BaSr2CaSe4 (space group Cmmm, No. 65), +1.5% biaxial strain in the (010) plane, other dimensions held by HSE -> calculated E_gap 2.95 eV